{"formula": "Mo2Ru4AgAl", "sg": "R-3m", "case": "-1.2% uniaxial strain along [0001]", "xc": "PET-OMat-S (machine-learned potential)", "remark": "without LO-TO splitting", "maximum zone-center phonon frequency (no LO-TO splitting) [cm⁻¹]": 365}
{"formula": "Al5La3Ni", "sg": "P-62m", "xc": "DFT (PBEsol)", "remark": "without LO-TO splitting", "maximum zone-center phonon frequency (no LO-TO splitting) [cm⁻¹]": 285}
{"formula": "Au4KNb2S8Tl", "sg": "Pm", "xc": "DFT (PBEsol)", "directional harmonic mean hole mass ⟨1/mh*⟩⁻¹ [m_0]": 0.813}
{"formula": "4Ha-Se2Ta", "xc": "HSE06+D3(BJ)", "theoretical Eg [eV]": 0.0, "lab value": "Se2Ta (phase not stated): band gap = 0 eV (a metal, no gap)"}
{"formula": "BiCsI6Pb", "sg": "P312", "xc": "DFT (PBEsol)", "Debye temperature from elastic constants [K]": 59.02}
{"formula": "MoN", "sg": "P6_3/mmc", "case": "uniaxial strain ε = +0.5% along [0001]", "xc": "hybrid DFT (HSE06)", "electronic DOS in a window of about ±0.2 eV centered on the Fermi energy [states/eV per atom]": 0.276, "E_strained − E_unstrained [meV/atom]": 0.501, "uniaxial stress σ (positive in tension) [GPa]": 3.575}
{"formula": "hcp Ar", "xc": "G0W0+BSE", "Eb (lowest direct exciton) [eV]": 2.469, "energy of the first bright exciton [eV]": 11.13, "589 nm refractive index with excitonic contributions included": 1.316, "lab value": "Ar (solid, Fm-3m): exciton binding energy = 2.1 eV (single crystal, n=1 Frenkel exciton), refractive index = 1.291 (at 589 nm, 20 K)"}
{"formula": "BiLa3O3", "sg": "C2/m", "xc": "r2SCAN+D3(BJ)-ATM", "cell volume per atom [Å^3/atom]": 22}
{"formula": "AuGeTe4", "sg": "C2/m", "case": "biaxially strained by -2.4% in the (010) plane", "xc": "DFT (r2SCAN)", "minimum optical phonon frequency ω_min at the Γ point (imaginary modes negative) [cm⁻¹]": 26.77}
{"formula": "Ti3Pd5", "sg": "P4/mmm", "xc": "PBEsol+DMFT", "largest screened d-shell local moment in the paramagnetic phase [μ_B]": 0.184, "instantaneous d-shell moment (maximum over sites) [μ_B]": 1.609, "QP mass enhancement": 1.182}
{"formula": "AuBa4C2LiO10", "sg": "I-42m", "xc": "MACE-MPA-0 (machine-learned potential)", "cell volume per atom [Å^3/atom]": 15}
{"formula": "Ni2O4Pb", "sg": "Fd-3m", "xc": "mBEEF", "theoretical Eg [eV]": 0.0}
{"formula": "L12 InPt3", "sg": "Pm-3m", "case": "uniaxial strain ε = +2.4% along [001]", "xc": "DFT (r2SCAN)", "electronic DOS in a window of about ±0.2 eV centered on the Fermi energy [states/eV per atom]": 0.741, "average electron speed at the Fermi level [10⁵ m/s]": 4.033, "E_strained − E_unstrained [meV/atom]": 4.729, "uniaxial stress σ (positive in tension) [GPa]": 3.796}
{"formula": "Zr3Ga", "sg": "P63/mmc", "xc": "PET-OMat-S (machine-learned potential)", "cell volume per atom [Å^3/atom]": 21}
{"formula": "CrF3O3Rb3", "sg": "R3", "case": "in the Rb3MoO3F3 lattice", "xc": "HISS", "minimum optical phonon frequency ω_min at the Γ point (imaginary modes negative) [cm⁻¹]": 62.71}
{"formula": "CoIrMnSn", "sg": "Pmmm", "xc": "MACE-MPA-0 (machine-learned potential)", "minimum optical phonon frequency ω_min at the Γ point (imaginary modes negative) [cm⁻¹]": 105.1}
{"formula": "ordered KTa0.5Nb0.5O3", "sg": "Imm2", "case": "biaxially strained by -2% in the (010) plane", "xc": "optB86b-vdW", "remark": "doubtful: the cell's symmetry or starting geometry may have kept it from a lower structure", "theoretical Eg [eV]": 1.8, "lab value": "unstrained KTa0.5Nb0.5O3 (alloy): band gap = 3.6 eV"}
{"formula": "CdCu2SSiTe3", "sg": "Cm", "xc": "DFT (PBEsol)", "E_f [eV per atom]": -0.2}
{"formula": "MgPbSnTe4Zn", "sg": "P2/m", "xc": "DFT (PBEsol)", "E_f [eV per atom]": -0.4}
{"formula": "Al3Ir2NiTi3", "sg": "P-62m", "xc": "BEEF-vdW", "electronic DOS in a window of about ±0.2 eV centered on the Fermi energy [states/eV per atom]": 0.381, "polycrystalline shear modulus in the Voigt-Reuss-Hill approximation [GPa]": 84.35, "E_VRH [GPa]": 216.7, "C11 [GPa]": 282.8, "C12 [GPa]": 126.6, "C13 [GPa]": 113.1}
{"formula": "CsCuK4O2Se", "sg": "P4/mmm", "case": "+1.5% strain along [001], no Poisson relaxation", "xc": "DFT (r2SCAN)", "mean NN distance [Å]": 2.522, "minimum distance from Cs to its nearest neighbors [Å]": 2.940, "longest Cs–X distance (X = first-shell neighbor) [Å]": 2.940}
{"formula": "HfIn3Nb2Ti6", "sg": "Cmmm", "case": "biaxially strained by -2.4% in the (001) plane", "xc": "DFT (r2SCAN)", "electronic DOS in a window of about ±0.4 eV centered on the Fermi energy [states/eV per atom]": 1.043, "E_strained − E_unstrained [meV/atom]": 9.590, "mean in-plane stress σ∥ (positive = tensile) [GPa]": -3.505}
{"formula": "CSi11", "sg": "Pmm2", "xc": "DFT (PBEsol)", "Debye temperature from elastic constants [K]": 648.6}
{"formula": "Cd6STe5", "sg": "C222", "xc": "Stillinger-Weber (force field)", "K0 [GPa]": 45}